compound & symmetry & case & method & remark & result \\
\hline
Co$_2$Ni$_3$Al$_3$ & P4/mmm, tetragonal & - & GGA-PBEsol & - & density of states within about 0.2 eV of the Fermi energy 1.009 states/eV per atom \\
ordered Cd$_{0.6}$Zn$_{0.4}$Se$_{0.6}$Te$_{0.4}$ & R3m, rhombohedral & at 4 GPa & mBEEF & - & density of states within about 0.2 eV of the Fermi energy 0.221 states/eV per atom \\
HfAg3 & Pm-3m & on the lattice of VAg3 & r²SCAN & - & density of states within about 0.2 eV of the Fermi energy 1.050 states/eV per atom; mean Fermi velocity ⟨v$_F$⟩ 3.522 10⁵ m/s \\
CuZnGa$_2$ & Cmcm, orthorhombic & -1% biaxial strain in the (010) plane & GGA-PBEsol & - & density of states within about 0.2 eV of the Fermi energy 0.260 states/eV per atom; elastic strain energy 1.774 meV per atom; mean in-plane stress (negative in compression) -1.614 GPa \\
NpFe$_2$Si$_2$ & I4/mmm, tetragonal & +4.5% biaxial strain in the (001) plane, other dimensions held & LDA & - & density of states within about 0.2 eV of the Fermi energy 3.514 states/eV per atom; largest local spin magnetic moment μ$_{spin}$ 0.001 Bohr magnetons \\
Ti$_2$Ag$_3$ & I4/mmm, tetragonal & at 5 GPa & LDA & - & density of states within about 0.2 eV of the Fermi energy 1.257 states/eV per atom; largest local spin magnetic moment μ$_{spin}$ 0.000 Bohr magnetons \\
PbGa$_2$ & I4/mmm, tetragonal & - & HSE & - & density of states within about 0.2 eV of the Fermi energy 0.419 states/eV per atom \\
Pd4Ag3Sn2 & C2/m & - & GGA-PBEsol & - & density of states within about 0.2 eV of the Fermi energy 0.296 states/eV per atom \\
YPdGa & P$\bar{6}$2m, hexagonal & -2.4% biaxial strain in the (0001) plane, other dimensions held & GGA-PBEsol & doubtful & density of states within about 0.2 eV of the Fermi energy 0.661 states/eV per atom \\
MgSc$_2$Fe & P4/mmm, tetragonal & +2% biaxial strain in the (001) plane & LDA & - & density of states within about 0.2 eV of the Fermi energy 0.504 states/eV per atom; mean in-plane stress (negative in compression) 2.448 GPa \\
ScPd$_2$Sb & Fm$\bar{3}$m, cubic & - & GW (G0W0 from PBEsol) & - & density of states within about 0.2 eV of the Fermi energy 0.247 states/eV per atom; mean Fermi velocity ⟨v$_F$⟩ 5.829 10⁵ m/s \\
Ga$_4$AlN$_2$As$_3$ & R3m, rhombohedral & +1% biaxial strain in the (0001) plane & GGA-PBEsol & - & density of states within about 0.2 eV of the Fermi energy 0.073 states/eV per atom; elastic strain energy 1.637 meV per atom; mean in-plane stress (negative in compression) 1.764 GPa \\
TaPt$_2$Ni & I4/mmm, tetragonal & +3% uniaxial strain along [001] & GGA-PBEsol & - & density of states within about 0.2 eV of the Fermi energy 0.407 states/eV per atom; mean Fermi velocity ⟨v$_F$⟩ 5.093 10⁵ m/s; elastic strain energy 10.52 meV per atom; uniaxial normal stress (compression negative) 8.116 GPa \\
SeTe & C2/m, monoclinic & - & rev-vdW-DF2 & - & density of states within about 0.2 eV of the Fermi energy 0.322 states/eV per atom; mean Fermi velocity ⟨v$_F$⟩ 7.737 10⁵ m/s \\
Au$_2$Cu$_3$NiGa$_2$ & Amm2, orthorhombic & - & HSE12+SOC & - & density of states within about 0.2 eV of the Fermi energy 0.236 states/eV per atom \\
FePdNi$_6$ & P4/mmm, tetragonal & - & r²SCAN & - & density of states within about 0.2 eV of the Fermi energy 0.906 states/eV per atom; spin polarization near E$_F$ -70.07 %; modulus of rigidity (Hill average) 91.29 GPa; Young's modulus (Voigt–Reuss–Hill average) 238.7 GPa; elastic stiffness constant C$_{11}$ 340.0 GPa; elastic stiffness constant C$_{12}$ 104.8 GPa \\
Hf$_2$CS MAX phase & - & -3% biaxial strain in the (0001) plane & GGA-PBEsol & - & density of states within about 0.2 eV of the Fermi energy 0.160 states/eV per atom; elastic strain energy 31.83 meV per atom; mean in-plane stress (negative in compression) -11.87 GPa \\
Ta$_2$TiSi$_2$C$_5$ & P3m1, trigonal & at 5 GPa & r²SCAN & - & density of states within about 0.2 eV of the Fermi energy 0.302 states/eV per atom \\
Pt$_2$Cu$_3$ & R$\bar{3}$m, rhombohedral & - & mBEEF & - & density of states within about 0.2 eV of the Fermi energy 0.433 states/eV per atom \\
CoPdNi$_3$ & Imm2, orthorhombic & +1.2% uniaxial strain along [001] & r²SCAN & - & density of states within about 0.2 eV of the Fermi energy 1.071 states/eV per atom; spin polarization near E$_F$ -74.00 %; largest local spin magnetic moment μ$_{spin}$ 2.026 Bohr magnetons \\
hexagonal Sb$_2$Te & - & -3% uniaxial strain along [11-20] & LDA & - & density of states within about 0.2 eV of the Fermi energy 0.089 states/eV per atom \\
Pt5PdZn4 & P4/mmm & - & revTPSS & - & density of states within about 0.2 eV of the Fermi energy 0.431 states/eV per atom \\
La2Rh4CoBi3 & P-4m2 & - & N12 & - & density of states within about 0.2 eV of the Fermi energy 0.887 states/eV per atom; largest local spin magnetic moment μ$_{spin}$ 1.619 Bohr magnetons \\
TiNb$_2$TaC$_4$ & P2/m, monoclinic & on the lattice of TiW2TaC4 & r²SCAN & - & density of states within about 0.2 eV of the Fermi energy 0.309 states/eV per atom \\